First-principles data

We ran r2SCAN meta-GGA on Sc₅ZnAl₄ (P4/mmm, No. 123) and found that its elastic stiffness C11 is 107 GPa, its elastic stiffness C12 is 66.6 GPa, its elastic stiffness C13 is 72.9 GPa, its elastic stiffness C33 is 101 GPa, its elastic stiffness C44 is 95.6 GPa and its elastic stiffness C66 is 94.7 GPa.